First-principles data

We ran r2SCAN on HSE06 geometries on Be on B's site in h-BN [P63/mmc] (at the measured lattice, charge 0, spin 1/2, about C2v symmetry, nucleus: B with 3 N at 1.44 to 1.45 Å, 1.44 Å from the atom with the most spin, mean of 2 alike) (remark: in a test radical the isotropic part was over 25% off the all-electron value) and found that its a_iso(¹¹B) is -13.2 MHz and its A_dip(¹¹B) (A∥ = A_iso + 2A_dip) is 1.75 MHz.